First-principles data

- Al2O3/Si(001) interface, O vacancy (charge 0; 4.3 Å into the amorphous Al2O3 from the interface; nearest its centre are Al at 1.5 Å, Al at 1.6 Å and Al at 1.8 Å) in a stack: PBEsol on HSE06 geometries (remark: atoms' shifts narrowly missed their lab check; one small model of the interface) initial-state Al 2p binding-energy shift caused by the defect (one atom 1.5 Å from the defect's centre) -0.02 eV, initial-state Al 2p binding-energy shift caused by the defect (one atom 1.6 Å from the defect's centre) 0.08 eV, initial-state Al 2p binding-energy shift caused by the defect (one atom 1.8 Å from the defect's centre) 0.27 eV, initial-state O 1s binding-energy shift caused by the defect (mean over 2 atoms 2.5 Å from the defect's centre, the lower in value of 2 sorts there) 0.01 eV, initial-state O 1s binding-energy shift caused by the defect (mean over 2 atoms 2.5 Å from the defect's centre, the higher in value of 2 sorts there) 0.30 eV, initial-state O 1s binding-energy shift caused by the defect (mean over 2 atoms 2.7 Å from the defect's centre) 0.03 eV